* amorphous In-Ga-Zn-O (In:Ga:Zn = 2:3:1), O atom (neighbours Ga at 1.86 Å (which has 5 O), Ga at 1.92 Å (3 O), In at 2.21 Å (6 O); 2.36 Å from the defect) at an O vacancy with one H 2.9 Å away (charge -1; as H on metal; the missing O was bonded to 1 In and 2 Ga; the metals nearest to the vacant site are Ga at 1.4 Å, Ga at 1.6 Å, In at 2.2 Å, Ga at 2.8 Å and Ga at 3.5 Å): r2SCAN ΔSCF (remark: not checked against measurements; a learned potential made the glass; metals trap two of the electrons, and in HSE06 such forms are almost never as stable as charge +1; without the cell's charged background, about 0.2 eV higher per unit of positive charge) EB(O 1s) − ⟨EB(O 1s, defect-free film)⟩ -0.70 eV
* SiO₂ on Si₀.₇₅Ge₀.₂₅(110) biaxially strained to the Si lattice constant, O atom (bonded to 2 Si at 1.61 to 1.65 Å with an angle of 138°; 3.3 Å from the defect's centre; 0.4 Å into the amorphous SiO2 from the interface) at a Si dangling bond (backed by three Si, a centre of the Pb family) (charge 0; spin moment 1 μB; 1.0 Å into the Si0.75Ge0.25 from the interface) in a stack: r2SCAN ΔSCF on HSE06 geometries (remark: atoms' shifts narrowly missed their lab check; one small model of the interface; the mean of any spin-split line) O 1s core-level shift with respect to the mean binding energy in the interior of a-SiO₂ without the defect -1.01 eV
* amorphous HfO2 on amorphous Al2O3, O atom (bonded to 4 Hf at 2.05 to 2.37 Å; 2.3 Å from the defect's centre; 2.4 Å into the amorphous HfO2 from the interface) at interstitial H (charge -1; 3.5 Å into the amorphous HfO2 from the interface) in a stack: PBEsol ΔSCF on HSE06 geometries (remark: atoms' shifts narrowly missed their lab check; one small model of the interface; includes a wider rearrangement of the stack) ΔEB(O 1s) relative to the same atom in the defect-free system 0.14 eV, initial-state component of the O 1s CLS vs. the same atom in the defect-free cell 0.07 eV, core-hole screening contribution to the O 1s shift with respect to the same atom in the absence of the defect 0.07 eV
* amorphous In-Ga-Zn-O (In:Ga:Zn = 1:3:2), O atom (of those within 4 Å) whose 1s level changes most at interstitial H (charge -1): r2SCAN ΔSCF (remark: not checked against measurements; a learned potential made the glass; without the cell's charged background, about 0.2 eV higher per unit of positive charge; some sites aren't minima in HSE06; some sites include a lasting rearrangement of the glass; most sites probably have a lower form) average O 1s chemical shift from the mean oxygen binding energy in the defect-free film (31 sites) -0.32 eV, ΔBE(O 1s) relative to the O mean in the defect-free film (min of 31 sites) -1.07 eV, O 1s BE shift vs. the defect-free film's O mean (highest of 31 sites) 0.32 eV, chemical shift of the O 1s binding energy with respect to its average in the defect-free film, averaged over the 8 O atoms bound to 2 Ga and 1 Zn 0.02 eV, chemical shift of the O 1s binding energy with respect to its average in the defect-free film, averaged over the 3 O atoms bound to 2 Ga and 2 Zn -0.06 eV, mean O 1s core-level binding-energy shift over the 3 sites bonded to 1 In, 2 Ga and 1 Zn (relative to the O mean in the defect-free film) 0.00 eV